{"compound": "CaSn₂", "space_group": "Cmcm", "method": "MACE-MPA-0 (machine-learned potential)", "bulk modulus [GPa]": 32}
{"compound": "AlGa₃S₆", "space_group": "P1", "method": "HSE06", "volume [Å³/atom]": 22.3}
{"compound": "AuGaTe₂", "space_group": "I4̄2d", "method": "HSE06", "theoretical smallest direct gap [eV]": 0.269}
{"compound": "KSrRhH₆", "space_group": "F4̄3m", "method": "r2SCAN", "remark": "without LO-TO splitting", "highest zone-center phonon [cm-1]": 1902}